Simulation summary

formula; space group; system; observed; theory; remark; result
HfTi₂SiO₈(010) surface; Imm2, #44; 9.7-Å-thick slab; -; WC; -; E_vac − E_CBM 5.83 eV
LaZrCo₁₀; Pmmm, #47; neutral vacancy on the Co sublattice (VCo) (site 3 of 5), 24-atom supercell, referenced to the pure elements; -; r2SCAN meta-GGA; doubtful: it includes the strain energy of another functional's geometry; energy of formation 1.17 eV
kagome-staircase Ni₃V₂O₈; -; F substitutional on O (F(O)) (site 2 of 3), site fraction 1/16; -; r2SCAN+rVV10; doubtful: the run may have ended in a false, metastable or unconverged electronic or spin state; substitutional energy -0.01 eV
Ta₉MoNb₂C₆; P3m1, #156; distant dopant pair; -; r2SCAN meta-GGA; -; DOS near EF (about ±0.4 eV) 0.310 states/eV per atom
Co₂NiCu₅; Pmm2, #25; -; -; r2SCAN meta-GGA; -; "lattice parameter along the a axis 2.492 Å; cell parameter along the b axis 4.104 Å; lattice parameter c 8.746 Å"
Tl₂MnSnTe₄; I4̄2m, #121; neutral vacancy on the Sn sublattice (VSn), 32 atoms per supercell; -; N12; not the ground state; "cell spin magnetic moment 16 μB; max. atomic spin moment ms 4.001 μB"
Co₂PtNi₈(001) surface; C2/m, #12; 16.1-Å-thick slab; -; r2SCAN meta-GGA; -; net magnetic moment μ 0.92 μ_B/atom
Cd₃Zn₄O₇; Cm, #8; Ga substitutional on Zn (GaZn) (site 1 of 4), site fraction 1/12; -; r2SCAN meta-GGA; -; "lattice parameter along the a axis 5.776 Å; cell parameter along the b axis 3.335 Å; lattice parameter c 19.86 Å; ⟨dNN⟩ (dopant site, 4-fold coordination) 1.892 Å; change in cell volume per atom 0.274 %"
AlN; -; Ru substitutional on Al (RuAl), site fraction 1/36; undoped AlN (wurtzite, P63mc): band gap 6.0 eV (300 K); DFT-LDA; -; "calculated maximum gap around the Fermi energy 1.555 eV; calculated gap between the highest occupied and lowest unoccupied levels 0.000 eV"
Zr2PtGe; P21/m; -; -; HSE06 hybrid DFT; -; calculated E_gap 0.00 eV
BaPt₂GeBi(010) surface; P2₁/m, #11; 9.3-Å-thick slab; -; PET-MAD-S 1.6 (machine-learned potential); -; surface energy σ 0.61 J/m2
FePd₆Zn₅(100) surface; C2/m, #12; 19.6-Å-thick slab; -; optB88-vdW; doubtful: it includes the strain energy of another functional's geometry; surface energy σ 1.50 J/m2
Zr6ZnN; P-1; Hf substituting for Zr (13-fold site), 1 in 18; -; HSE06 hybrid DFT; -; DOS near EF (about ±0.4 eV) 0.603 states/eV per atom
La2PdZnAs2O2; P-4m2; S substituting for As, 1 in 8; -; vdW-DF3-opt2; doubtful: it includes the strain energy of another functional's geometry; substitutional energy -1.12 eV
LaPtNi3Pd; Imma; -; -; MACE-MPA-0 (machine-learned potential); -; "Voigt–Reuss–Hill shear modulus 55.55 GPa; VRH Young's modulus 146.3 GPa; highest phonon frequency at q = 0 for the cell used in the calculation 273.1 1/cm; isotropic Poisson ratio (VRH) 0.317; longitudinal sound speed in the polycrystalline material 4.451 km/s; S-wave velocity of the polycrystalline material 2.304 km/s"
LiAgSO₄; I4̄, #82; -; -; MACE-MPA-0 (machine-learned potential); -; "Voigt–Reuss–Hill shear modulus 10.44 GPa; VRH Young's modulus 28.82 GPa; elastic tensor component C11 55.55 GPa; elastic tensor component C12 31.42 GPa; elastic tensor component C13 34.79 GPa; elastic tensor component C33 48.74 GPa"